Q: What does HISS give for an O vacancy near the interface of SiO2 on strain-relaxed Si0.25Ge0.75(001) (0.0 angstroms inside the SiO2 (amorphous) from interface 1) (remark: one site in one model; shallow levels aren't counted)?
A: The thermodynamically stable charge state for all Fermi levels in the Si0.25Ge0.75 gap is 0.00 e.

Q: What does HSE06 give for O_i-Zr_Hf in baddeleyite-type hafnia (charge -1, spin 1/2, about C1 symmetry, nucleus: O with 2 Hf at 2.04 to 2.14 Å and 1 Zr at 2.06 Å, 2.52 Å from the atom with the most spin) (remark: this charge is never the stable one)?
A: The p-projected spin magnetization within the atom's PAW sphere is 0.027 electrons.

Task: estimate the rev-vdW-DF2 result for an ordered monolayer of the alcohol C18H38O (R-OH → RO* + H*, R = octadecyl, H* on a surface anion) on Al2O3(1-102) (α phase, clean surface) (4.11 molecules/nm², 1 per cell) (remark: this kind of calculation missed its lab check).
Answer: monolayer height, measured from the uncoated surface's highest atom to the molecules' highest atom with H omitted 17.4 Å

Q: What does optB88-vdW//rev-vdW-DF2 give for H2O2* → OOH* + H* on Mo(110) already carrying 3.6 × 10¹⁴ PF3/cm² (slab area 1.12 × 10⁻¹⁴ cm² per cell) (remark: the same calculation in rev-vdW-DF2 missed its lab check on clean surfaces' barriers; only an estimate, as no saddle converged; a reactant or product has no intact minimum; the clean surface's value is doubtful)?
A: The ETS(covered) − ETS(clean), both relative to the gas phase is -0.16 eV.

Q: What does r2SCAN give for zinc oxide (P63mc) (B4 structure, uniaxial strain εzz with z ⊥ (0001), εxx = εyy = 0)?
A: The Zn-O bond length (most elongated bond of this type) under a tensile strain of 0% is 1.982 Å, the Zn-O bond length (most elongated bond of this type) under a tensile strain of 1.2% is 1.989 Å, the Zn-O bond length (most elongated bond of this type) under a tensile strain of 3% is 2.005 Å, the Zn-O bond length (most elongated bond of this type) under a tensile strain of 6% is 2.036 Å, the Zn-O bond length (most elongated bond of this type) under a tensile strain of 9% is 2.075 Å and the Zn-O bond length (most elongated bond of this type) under a tensile strain of 12% is 2.150 Å.

Q: What does r²SCAN+rVV10 give for the reaction C3H8(g) → CH(CH3)2* + H* (dissociative adsorption; CH(CH3)2 goes to the In atom and H to the N atom) at two top atoms that face each other across a trough (bare In and bare N) on clean InN(10-10) (1.61 nm² cell) (remark: this method missed its lab check on barriers)?
A: The Ea (relative to the adsorbed state) is 0.80 eV, the ETS − E(separated reactants) is 0.30 eV, the reverse barrier is 1.53 eV and the ΔE‡_overall, largest rise from any state to a subsequent one is 0.80 eV.

Q: What does LDA give for polar orthorhombic (Pca21) Hf0.5Zr0.5O2 with Al on 3.12% of the cation sites and P on 3.12% of the cation sites (stress-free, one quasi-random Hf15Zr15AlPO64 cell, single domain, axis 1 the long one and 3 along the polarization as counted from fluorite) (remark: not checked against measurements)?
A: The elastic stiffness constant C44 is 77 GPa, the elastic stiffness constant C55 is 72 GPa and the elastic stiffness constant C66 is 106 GPa.

Q: What does BEEF-vdW on rev-vdW-DF2 geometries give for an ordered monolayer of the phosphonic acid C11H26NO3P (R-PO(OH)2 → RPO3H* + ½ H2, R = 11-aminoundecyl) on adsorbate-free Co(0001) surface (remark: not checked against measurements; a small difference, which magnifies errors)?
A: The ΔE per added molecule (3.17 → 3.81 molecules/nm², ΔE < 0 favorable) is -0.4 eV and the ΔE per added molecule (3.81 → 4.76 molecules/nm², ΔE < 0 favorable) is -4.0 eV.

Q: What does PBEsol give for Mn diffusion along the coincidence interface of Cu(111) with β-Si3N4(0001) (9:1 heterointerface supercell, azimuthal angle 0°, misfit strain of -0.3% and -0.3% accommodated in Si3N4) (remark: the same calculation in r2SCAN missed its lab check; an idealized interface)?
A: The solute segregation energy from the preferred site in bulk copper (negative for binding) is -0.43 eV.

Q: What does r2SCAN give for an O atom (neighbours Zn at 2.02 Å (which has 4 O), In at 2.16 Å (5 O), In at 2.16 Å (6 O), In at 2.39 Å (7 O)) in amorphous In-Ga-Zn oxide (In:Ga:Zn = 4:1:1) (defect-free, quenched sample 6) (remark: not checked against measurements; a learned potential made the glass)?
A: The ΔEB(O 1s, initial state) with respect to the pristine-film O average is -0.11 eV.

Q: What does transition-state theory with Eckart tunneling on PW6B95-D3(BJ)//ωB97X-D3(BJ) give for the gas-phase abstraction Ni(EtCp)2 + F → Ni(cyclo[C(CHCH3)CHCHCHCH])(EtCp) + HF (remark: not checked against measurements; in ωB97M-V at 300 °C it's limited by collisions, so only an upper bound; overstated, as the saddle lies below the reactants)?
A: The decadic logarithm of the reaction rate constant in cm³ per molecule per second at 100 °C in the high-pressure limit is -9.3, the decadic logarithm of the reaction rate constant in cm³ per molecule per second at 200 °C in the high-pressure limit is -9.2, the decadic logarithm of the reaction rate constant in cm³ per molecule per second at 300 °C in the high-pressure limit is -9.2 and the decadic logarithm of the reaction rate constant in cm³ per molecule per second at 400 °C in the high-pressure limit is -9.2.

Task: estimate the PBEsol (partly with r²SCAN force constants) + T-matrix result for W_i in wurtzite aluminum nitride (P63mc) (zero net charge) (remark: not checked against measurements; from a small supercell, whose images affect the defect strongly).
Answer: first (lowest) phonon-scattering resonance frequency, from phase shifts, whether sharp or broad 4.5 THz

Q: What does LAK on r²SCAN geometries give for Zn2SnO4 (P4122) with 25% Mo substitution for Sn (3.1×10²¹ cm⁻³) (neutral dopants in a periodic supercell, undoped r2SCAN lattice parameters, without SOC) (remark: not checked against measurements; other states lie between the host-like edges)?
A: The calculated eigenvalue gap between occupied and empty bands of the doped system on the k-mesh used is 0.727 eV.

Task: estimate the DD-RSH-CAM result for Cd_Al in GaAl3P4 (P-43m) (atomically ordered alloy) (remark: not converged with the cell's size; this method missed its lab check on levels).
Answer: zero-phonon line (ZPL) for electron capture at q = 0 2.13 eV, Franck-Condon shift dFC for capture of an electron by a center of charge 0 0.23 eV, mean phonon energy of the q → q − 1 electron-capture transition with q = 0 34 meV, Huang–Rhys factor (lower bound) for electron capture in the 0 charge state 6.7, classical nonradiative multiphonon (NMP) barrier for electron capture in charge state 0 3.90 eV and free-to-bound emission peak (radiative electron capture, initial q = 0) 1.90 eV

Q: What does HSE06 give for a silicon monovacancy near the interface of Si3N4 with the (111) face of silicon (1.7 Å into Si from interface 1, 4-fold Si-coordinated site) (remark: one site in one model; this method missed its lab check)?
A: The 29Si isotropic hyperfine interaction at the main spin-bearing atom, charge state -1 is -281.3 MHz.

Q: What does RPBE-D3//r²SCAN+rVV10 give for SiMeCl3 adsorbed on Si(111), with one H on each top Si atom (molecular adsorption, coverage 0.87 nm⁻²) (remark: not checked against measurements)?
A: The adsorbate binding energy Eb (more negative = stronger binding) is -0.30 eV.

Q: What does r2SCAN give for silver (Fm-3m) (stretched along [211], otherwise unconstrained)?
A: The lateral strain normal to both the tensile axis and [01-1] at 1% elongation is -0.3 %, the lateral strain normal to both the tensile axis and [01-1] at 2.5% elongation is -0.7 %, the lateral strain normal to both the tensile axis and [01-1] at 5% elongation is -1.5 % and the lateral strain normal to both the tensile axis and [01-1] at 7.5% elongation is -2.5 %.

Q: What does RPBE//rev-vdW-DF2 give for AlH3(N(CH3)3) adsorbed on Al/Ni-terminated NiAl(110) precovered with 3.0 Me-amd per nm² (1.64 nm² cell, Me-amd: N,N'-dimethylacetamidinate) (remark: the same calculation in rev-vdW-DF2 missed its lab check on clean surfaces)?
A: The adsorption energy ΔE_ads (exothermic negative) is 0.14 eV.

Task: estimate the LC-ωPBE-D3(BJ)/SMD//B3LYP-D4 result for aqueous HF/H3PO4 etching of the Si–O bond of Si(OH)3-OB(OH)2 (borosilicate glass cluster model) (reactants plus 3 explicit H2O, preformed etchant complex conc. 1 M, associative mechanism) (remark: this method missed its lab check).
Answer: activation free energy at 25 °C (largest rise from the reactants or any earlier minimum) 66.7 kJ mol⁻¹ and log₁₀(k_TST/s⁻¹) per bond (25 °C, [preassociated etchant] = 1 M) 1.1

Task: estimate the r2SCAN result for one nitrogen atom introduced into the amorphous W2C structure (one amorphous cell, energetically most favourable site, W 2.02 Å, W 2.05 Å, W 2.07 Å, W 2.13 Å, W 2.55 Å nearby) (remark: a most stable site has a host atom moved to another place, and a lower one may have been missed; a learned potential made the glass).
Answer: AIM charge of N -1.49 e, approximate partial molar volume of nitrogen (per atom) 5.9 Å^3 and max. host atom displacement (C moves most) 2.59 Å

Q: What does DD-PBE0 on HSE06 geometries give for V_Ga-In_Ga in wurtzite gallium nitride (P63mc) (charge 0, spin 3/2, about Cs symmetry, nucleus: In with 4 N at 2.06 to 2.15 Å, part of the defect, 3.22 Å from the atom with the most spin) (remark: the isotropic part lacks core polarization)?
A: The isotropic hyperfine coupling constant a_iso for ¹¹⁵In is -26.3 MHz and the b(¹¹⁵In) (A∥ = a + 2b) is 0.91 MHz.

Task: estimate the LAK on r²SCAN geometries result for an O atom (bonded to 2 In and 2 Ga; to 3 In and 2 Ga without the defect; 3.50 Å from the defect) at an O vacancy holding one H (charge +1; as H on metal; the missing O was bonded to 2 In and 2 Ga; nearest metals Ga at 1.8 Å, Ga at 2.6 Å, In at 2.7 Å, Ga at 3.5 Å and Ga at 3.5 Å) in amorphous In-Ga oxide (In:Ga = 2:1) (remark: such values missed their lab check; a learned potential made the glass; includes a lasting rearrangement of the glass).
Answer: ¹⁷O quadrupolar coupling constant C_Q -3.60 MHz

Q: What does HSE06 give for F on O's site in ZrSiO4 (I41/amd) (charge 0, spin 1/2, about Cs symmetry, nucleus: Zr with 8 O at 2.12 to 2.31 Å, 3.63 Å from the atom with the most spin) (remark: hardly checked against measurements for such a metal; this charge is never the stable one; much of the isotropic part may be the PAW potential's error; the isotropic part is numerically unsure by about 3 MHz; the orbital term is left out, and may be large; the isotropic part lacks core polarization)?
A: The isotropic ⁹¹Zr HFCC is -11.7 MHz.

Task: estimate the RPBE//r²SCAN+rVV10 result for the reaction H(surface) + HI(g) → I(surface) + H2(g) on H-covered 4H-SiC(000-1) face (H:C = 1:1 in the top layer) after 1.0 H per nm² are replaced by I (periodic surface cell, 0.98 nm² in area) (remark: r2SCAN+rVV10 missed its lab check on metals; on the hexagonally stacked one of this polytype's two terraces).
Answer: mean reaction energy between zero coverage and this coverage 0.68 eV